DFT results

Q: What does r2SCAN+rVV10 give for the etch step (*Si)3Si(CH3) + HF(g) + HF(g) → (*Si)2SiF(CH3) + *SiH + HF(g) (HF breaking the Si-Si back bond, with a second HF as the proton's relay) on silicon (111) with a full monolayer of CH3, one on each top-layer atom (1.15 nm² cell) (remark: its k-points omit Γ, so the gap may be too wide)?
A: The position of the slab's highest filled level prior to reaction, with the vacuum level set to zero is -4.10 eV, the E_LUMO − E_vac of the slab before reaction is -2.71 eV, the vacuum-aligned highest occupied level of the product slab, free of gaseous products is -4.23 eV and the lowest unoccupied eigenvalue of the reacted slab, referenced to the vacuum level, with no gas-phase products present is -2.78 eV.

Task: estimate the r2SCAN+rVV10 result for geminally hydroxylated α-quartz SiO2(0001) (9.7 silanols per nm²) after 9.7 OH per nm² have been replaced with Cl (1.44 nm² cell) (remark: a rebuilt layer, which a real surface needn't reach).
Answer: Ev of the slab relative to E_vac -8.07 eV and vacuum-aligned CBM energy of the slab -2.21 eV